HSE06 hybrid DFT predicts that Sn₆Se₄S (space group C2, monoclinic) (remark: doubtful: it includes the strain energy of another functional's geometry) has an enthalpy of mixing ΔH_mix from the C2/m end members Sn₆S₅ and Sn₆Se₅ of -1.529 meV/atom.